crystal & space group & functional & E_form [eV atom⁻¹] & observed \\
\hline
monoclinic CsInTe₂ & C2/c & r2SCAN0 & -1.03 & - \\
chalcopyrite CdSiAs₂ & I-42d & PBE+D3 & -0.08 & formation enthalpy = -74.5 kJ/mol \\